Crystal  Space group  Case  Theory  Remark  Result
InSnS3  C2/m  using the InGeS3 cell parameters  GW (G0W0 from HSE06)  -  theoretical min. direct gap 2.403 eV
AgZrP2  P4/nmm  -  SCAN  doubtful: it includes the strain energy of another functional's geometry  enthalpy of formation -0.67 eV atom⁻¹
HfV2SnS8  P2/m  using the TiV2SnS8 cell parameters  r2SCAN+D3(BJ)  -  magnetization M 0.17 μB/atom
BaGaP2O8  C2/m  -  MACE-MPA-0 (machine-learned potential)  -  average volume per atom 14.3 Å3/atom
Sn2Sb2Te3S2  Cm  -4.5% (100) biaxial strain  r²SCAN  -  lattice parameter a 13.75 Å; cell parameter along the b axis 5.742 Å; lattice parameter c 9.213 Å; mass density 5.820 g/cm3; nearest-neighbor distance averaged over all atoms 2.747 Å; minimum first-shell distance around Sn 2.579 Å
Sr2P2O2Se3  C2/m  -  GGA-PBEsol  -  harmonic average of the effective mass of holes over crystal directions 0.246 m0
Ag2Li2TiS4  I-42m  +1% strain applied along the [001] axis  PET-OMat-S (machine-learned potential)  -  average volume per atom 21.5 Å3/atom
SrZrTeO6  P312  at p = 9 GPa  HSE  -  theoretical min. direct gap 4.825 eV; median photon energy of the optical transitions 11.70 eV
KVO2  C2/m  -  r²SCAN  -  magnetization M 0.00 μB/atom
Zr2Co3Ni  R-3m  -  BEEF-vdW  -  electronic density of states near the Fermi level (within about 0.2 eV) 1.317 states/eV per atom
Ni3InSn3  Cm  -  HSE  -  electronic density of states near the Fermi level (within about 0.2 eV) 0.351 states/eV per atom
HfSn2Se6  R-3  -1% (0001) biaxial strain  HSE06+D3  -  average volume per atom 26.4 Å3/atom
SrMgSCl2  P2/m  -  HSE  -  theoretical energy band gap 4.17 eV
Na9AsTe3  Pm-3m  -  r²SCAN  -  average volume per atom 29.2 Å3/atom
Y2RePt3Si4  P-4m2  +4.5% biaxial strain in the (001) plane  r²SCAN  -  out-of-plane strain ε_⊥ for the (001) orientation -4.073 %
Au5Cd  P-62m  -  SevenNet-l3i5 (machine-learned potential)  -  G_H 11.60 GPa; E_VRH 33.71 GPa; c11 153.1 GPa; c12 122.6 GPa; c13 109.8 GPa; c33 114.4 GPa
SrMgCdSi2  P42/mmc  -  GGA-PBEsol  -  bulk modulus B 58 GPa
β-oxygen  -  (0001) biaxial strain, ε_∥ = +2%, ε_⊥ = 0  rVV10  -  theoretical energy band gap 1.23 eV
Sn2BeCd3Se6  P3m1  -  HSE  -  theoretical min. direct gap 1.033 eV; harmonic average of the effective mass of holes over crystal directions 0.445 m0
ZnO2  P42/mnm  -  TPSS  -  electronic density of states near the Fermi level (within about 0.2 eV) 0.830 states/eV per atom
C20H14N2O8  P-1  at 8 GPa  DD-RSH-CAM  -  theoretical energy band gap 3.36 eV
TaNi3  Pm-3m  using the TaRh3 cell parameters  DFT-LDA  -  electronic density of states near the Fermi level (within about 0.2 eV) 2.309 states/eV per atom; Fermi-surface average of v_F 1.065 10⁵ m/s; maximum site-projected spin moment 0.000 Bohr magnetons
Cu4SiGeS6  P1  -  PET-OMat-S (machine-learned potential)  -  average volume per atom 18.3 Å3/atom
Ni7PtSn8  P-3m1  -  HSE  -  average volume per atom 17.3 Å3/atom